First-principles data

* germanium dangling bond with two Ge neighbors and one O neighbor, near the interface between Ge(001) and HfO2, 0.4 Å into the Ge from interface 2, the lower (001) face of Ge against HfO2, total charge 0, reaction: Ge-H + H′2 → Ge-H′ + HH′: r²SCAN+rVV10 (remark: one path at one site in one model; an end point may not be fully relaxed; the path dips below its start; not checked against measurements) relative energy of the initial configuration (zero: neutral passivated defect alone + gaseous H2) 0.44 eV
* near-interface N dangling bond back-bonded to three Ga atoms in Al2SiO5/GaN(0001), 1.0 Å into the GaN from interface 2, the N face, (000-1), of GaN against Al2SiO5, total charge 0, reaction: N-H + H′2 → N-H′ + HH′: r²SCAN+rVV10 (remark: one path at one site in one model; not checked against measurements) relative energy of the initial configuration (zero: neutral passivated defect alone + gaseous H2) 0.02 eV, transition-state energy ETS referenced to the isolated neutral passivated dangling bond and H2(g) 2.17 eV, FS energy vs. lone neutral passivated center and H2(g) 0.02 eV
* N dangling bond (backed by two Si) near the interface of Si3N4 on the polar faces of GaN, 2.7 Å into the amorphous Si3N4 from interface 1, the Ga face, (0001), of GaN against Si3N4, total charge 0, reaction: N-H + H′2 → N-H′ + HH′: HISS (remark: one path at one site in one model; only one step of a longer route, starting from an intermediate; not checked against measurements) relative energy of the initial configuration (zero: neutral passivated defect alone + gaseous H2) 0.91 eV